DFT results

| Crystal | Space group | System | Theory | E_surf [J m-2] | measured |
|---|---|---|---|---|---|
| SrCaSn | Pnma | (010) surface, 7.7 Å film | MACE-MPA-0 (machine-learned potential) | 0.62 | - |
| bcc indium | - | (111)-oriented surface, 6.6 Å thick film | DFT (PBE) | 0.34 | In (I4/mmm): mean surface energy 0.63 J/m² (generally measured just below the melting point) |